Calculated properties

RPBE run on O diffusion along the Σ3 (110) twist grain boundary in bcc Mo (remark: the same calculation in r2SCAN missed its lab check) finished: diffusion activation energy along [1-12], including any defect formation = 0.80 eV, diffusion activation energy along [1-1-1], including any defect formation = 0.87 eV
DFT-PBEsol run on O diffusion along the Σ13 (31-40)[0001] symmetric tilt grain boundary in hcp Ru (remark: the same calculation in r2SCAN missed its lab check) finished: diffusion activation energy along [0001], including any defect formation = 0.95 eV, diffusion activation energy along [5-720], including any defect formation = 1.79 eV, change in diffusion activation energy from bulk to boundary (direction of lowest activation energy) = -0.08 eV, segregation-corrected activation energy difference, Q_gb + E_seg − Q_bulk (easiest direction) = -2.08 eV
DFT-r2SCAN run on diffusion of copper along a Σ7 (321)[-111] symmetrical tilt grain boundary in face-centered cubic aluminum (remark: this method missed its lab check) finished: diffusion activation energy along [-111], including any defect formation = 1.10 eV, diffusion activation energy along [1-45], including any defect formation = 1.10 eV, change in diffusion activation energy from bulk to boundary (direction of lowest activation energy) = -0.28 eV, segregation-corrected activation energy difference, Q_gb + E_seg − Q_bulk (easiest direction) = -0.73 eV